Relaxed structures from a DFT study of an adlayer of atomic Cu on Al/Cu-terminated η2-CuAl(001) (axes b < c < a)

They can include metastable forms and reference structures, such as a clean host or a free molecule. Learned potentials proposed many of the starting structures, and made any amorphous part.

A slab (Al60Cu84), relaxed in rev-vdW-DF2 with the first 80 atoms held:
144
Lattice="11.861 0 0 -5.7262 10.3872 0 0 0 27.5" pbc="T T F"
Al 3.222 1.439 6
Cu 5.719 1.651 6.026
Al -0.295 3.516 6
Cu 2.202 3.728 6.026
Al 8.048 5.594 6
Cu -1.315 5.806 6.026
Al 4.531 7.671 6
Cu 7.028 7.883 6.026
Al 1.013 9.749 6
Cu 3.511 9.961 6.026
Al 8.217 1.863 6.053
Al 4.699 3.94 6.053
Al 1.182 6.018 6.053
Al -2.335 8.095 6.053
Al 6.008 10.173 6.053
Cu 1.074 1.818 7.314
Cu 9.417 3.895 7.314
Cu 5.9 5.973 7.314
Cu 2.382 8.05 7.314
Cu -1.135 10.128 7.314
Cu 10.333 1.429 7.399
Cu 6.815 3.507 7.399
Cu 3.298 5.584 7.399
Cu -0.219 7.662 7.399
Cu -3.737 9.739 7.399
Al 5.745 1.694 8.638
Al 2.228 3.772 8.638
Al -1.29 5.849 8.638
Al 7.054 7.926 8.638
Al 3.536 10.004 8.638
Al 2.954 0.985 8.86
Al -0.563 3.063 8.86
Al 7.78 5.14 8.86
Al 4.263 7.217 8.86
Al 0.745 9.295 8.86
Al 0.163 0.276 9.083
Al 8.507 2.353 9.083
Al 4.989 4.431 9.083
Al 1.472 6.508 9.083
Al -2.046 8.586 9.083
Cu 7.436 0.541 10.321
Cu 3.919 2.618 10.321
Cu 0.401 4.696 10.321
Cu -3.116 6.773 10.321
Cu 5.227 8.851 10.321
Cu 4.834 0.152 10.406
Cu 1.317 2.229 10.406
Cu -2.201 4.307 10.406
Cu 6.143 6.384 10.406
Cu 2.625 8.462 10.406
Al 9.552 0.107 11.668
Cu 0.189 0.319 11.694
Al 2.686 0.531 11.72
Al 6.035 2.185 11.668
Cu 8.532 2.397 11.694
Al -0.832 2.608 11.72
Al 2.517 4.262 11.668
Cu 5.015 4.474 11.694
Al 7.512 4.686 11.72
Al -1 6.34 11.668
Cu 1.497 6.551 11.694
Al 3.995 6.763 11.72
Al -4.518 8.417 11.668
Cu -2.02 8.629 11.694
Al 0.477 8.841 11.72
Cu 7.404 0.486 12.982
Cu 3.886 2.564 12.982
Cu 0.369 4.641 12.982
Cu -3.148 6.718 12.982
Cu 5.195 8.796 12.982
Cu 4.802 0.097 13.067
Cu 1.284 2.175 13.067
Cu -2.233 4.252 13.067
Cu 6.111 6.33 13.067
Cu 2.593 8.407 13.067
Al 0.214 0.362 14.305
Al 8.557 2.44 14.305
Al 5.04 4.517 14.305
Al 1.523 6.595 14.305
Al -1.995 8.672 14.305
Al 5.784 1.748 14.503
Al 2.263 3.836 14.51
Al -1.268 5.896 14.541
Al 7.067 7.955 14.547
Al 3.561 10.021 14.537
Al 4.277 7.239 14.739
Al 0.756 9.321 14.747
Al 2.974 1.018 14.754
Al -0.535 3.099 14.755
Al 7.805 5.178 14.751
Cu 7.66 0.865 16.044
Cu 10.248 1.278 15.985
Cu 4.136 2.993 16.042
Cu 6.71 3.395 16.003
Cu 3.211 5.455 16.033
Cu -0.289 7.518 16.038
Cu -3.833 9.593 16.011
Cu 0.63 5.069 16.065
Cu -2.913 7.13 16.083
Cu 5.431 9.191 16.075
Al 8.81 2.847 17.224
Al 0.426 0.768 17.264
Cu 3.008 1.093 17.312
Al 5.565 1.416 17.278
Cu -0.505 3.171 17.315
Al 2.089 3.507 17.31
Cu 7.876 5.239 17.301
Cu 4.319 7.316 17.255
Cu 0.775 9.404 17.297
Al -1.355 5.594 17.418
Al -1.832 9.08 17.354
Al 5.329 4.973 17.458
Al 1.754 7.044 17.508
Al 6.882 7.586 17.507
Al 3.3 9.642 17.481
Cu 10.253 1.361 18.649
Cu 7.523 0.866 18.729
Cu 4.09 2.839 18.715
Cu 6.857 3.37 18.697
Cu 3.227 5.449 18.77
Cu -2.869 6.977 18.794
Cu -0.375 7.689 18.779
Cu 5.404 9.16 18.783
Cu -3.868 9.835 18.791
Cu 0.617 4.715 18.902
Cu 1.257 2.121 19.101
Cu 9.389 4.256 19.123
Cu -0.725 10.354 19.141
Cu 5.38 6.672 19.451
Cu 3.288 7.929 19.484
Cu 7.412 5.458 19.99
Cu 1.261 9.156 19.983
Cu 1.386 6.609 20.137
Cu 5.115 4.398 20.194
Cu -1.103 5.88 20.23
Cu 7.234 8.028 20.173
Cu -2.152 8.784 20.233
Cu 3.549 10.228 20.211
Cu 0.053 0.453 20.308
Cu 3.154 1.084 20.256
Cu 5.807 1.9 20.303
Cu 8.572 2.345 20.302
Cu -0.704 3.045 20.272
Cu 2.479 3.773 20.345

A slab (Al60Cu84), relaxed in rev-vdW-DF2 with the first 80 atoms held:
144
Lattice="11.861 0 0 -5.7262 10.3872 0 0 0 27.5" pbc="T T F"
Al 3.222 1.439 6
Cu 5.719 1.651 6.026
Al -0.295 3.516 6
Cu 2.202 3.728 6.026
Al 8.048 5.594 6
Cu -1.315 5.806 6.026
Al 4.531 7.671 6
Cu 7.028 7.883 6.026
Al 1.013 9.749 6
Cu 3.511 9.961 6.026
Al 8.217 1.863 6.053
Al 4.699 3.94 6.053
Al 1.182 6.018 6.053
Al -2.335 8.095 6.053
Al 6.008 10.173 6.053
Cu 1.074 1.818 7.314
Cu 9.417 3.895 7.314
Cu 5.9 5.973 7.314
Cu 2.382 8.05 7.314
Cu -1.135 10.128 7.314
Cu 10.333 1.429 7.399
Cu 6.815 3.507 7.399
Cu 3.298 5.584 7.399
Cu -0.219 7.662 7.399
Cu -3.737 9.739 7.399
Al 5.745 1.694 8.638
Al 2.228 3.772 8.638
Al -1.29 5.849 8.638
Al 7.054 7.926 8.638
Al 3.536 10.004 8.638
Al 2.954 0.985 8.86
Al -0.563 3.063 8.86
Al 7.78 5.14 8.86
Al 4.263 7.217 8.86
Al 0.745 9.295 8.86
Al 0.163 0.276 9.083
Al 8.507 2.353 9.083
Al 4.989 4.431 9.083
Al 1.472 6.508 9.083
Al -2.046 8.586 9.083
Cu 7.436 0.541 10.321
Cu 3.919 2.618 10.321
Cu 0.401 4.696 10.321
Cu -3.116 6.773 10.321
Cu 5.227 8.851 10.321
Cu 4.834 0.152 10.406
Cu 1.317 2.229 10.406
Cu -2.201 4.307 10.406
Cu 6.143 6.384 10.406
Cu 2.625 8.462 10.406
Al 9.552 0.107 11.668
Cu 0.189 0.319 11.694
Al 2.686 0.531 11.72
Al 6.035 2.185 11.668
Cu 8.532 2.397 11.694
Al -0.832 2.608 11.72
Al 2.517 4.262 11.668
Cu 5.015 4.474 11.694
Al 7.512 4.686 11.72
Al -1 6.34 11.668
Cu 1.497 6.551 11.694
Al 3.995 6.763 11.72
Al -4.518 8.417 11.668
Cu -2.02 8.629 11.694
Al 0.477 8.841 11.72
Cu 7.404 0.486 12.982
Cu 3.886 2.564 12.982
Cu 0.369 4.641 12.982
Cu -3.148 6.718 12.982
Cu 5.195 8.796 12.982
Cu 4.802 0.097 13.067
Cu 1.284 2.175 13.067
Cu -2.233 4.252 13.067
Cu 6.111 6.33 13.067
Cu 2.593 8.407 13.067
Al 0.214 0.362 14.305
Al 8.557 2.44 14.305
Al 5.04 4.517 14.305
Al 1.523 6.595 14.305
Al -1.995 8.672 14.305
Al 5.776 1.735 14.542
Al 2.266 3.834 14.51
Al -1.26 5.91 14.502
Al 7.056 7.957 14.536
Al 3.554 10.029 14.548
Al 7.798 5.162 14.748
Al 4.274 7.24 14.738
Al 2.972 1.028 14.755
Al -0.545 3.096 14.754
Al 0.766 9.335 14.75
Cu 10.25 1.276 16.011
Cu 6.724 3.377 16.038
Cu 0.625 5.068 16.042
Cu 3.225 5.447 16.033
Cu -2.939 7.126 16.043
Cu -0.266 7.516 16.004
Cu -3.828 9.591 15.985
Cu 7.652 0.891 16.083
Cu 4.134 2.999 16.064
Cu 5.425 9.195 16.073
Al -1.762 9.089 17.227
Al 0.468 0.746 17.258
Cu 3.022 1.089 17.314
Cu -0.496 3.163 17.311
Al 2.061 3.525 17.312
Cu 7.86 5.219 17.298
Al -1.449 5.557 17.273
Cu 4.321 7.317 17.253
Cu 0.786 9.427 17.299
Al 5.552 1.513 17.417
Al 8.834 2.779 17.354
Al 5.321 4.935 17.502
Al 1.785 7.072 17.462
Al 6.853 7.548 17.473
Al 3.32 9.688 17.512
Cu 0.507 4.956 18.714
Cu -2.874 7.005 18.728
Cu -0.36 7.63 18.697
Cu -3.762 9.641 18.651
Cu 7.494 0.859 18.796
Cu 10.484 1.362 18.789
Cu 6.913 3.386 18.78
Cu 3.219 5.459 18.768
Cu 5.419 9.155 18.781
Cu 3.835 2.823 18.896
Cu 1.254 2.117 19.099
Cu 9.425 4.363 19.137
Cu -0.796 10.274 19.125
Cu 5.376 6.7 19.466
Cu 3.264 7.926 19.463
Cu 7.422 5.519 19.994
Cu 1.216 9.118 19.976
Cu 5.12 4.408 20.14
Cu 5.678 1.875 20.23
Cu 8.735 2.359 20.232
Cu 1.387 6.601 20.192
Cu 7.247 8.046 20.212
Cu 3.543 10.212 20.171
Cu 0.368 0.266 20.314
Cu 3.017 0.858 20.267
Cu -0.567 3.284 20.255
Cu 2.104 3.992 20.338
Cu -1.141 6.005 20.307
Cu -2.086 8.64 20.299
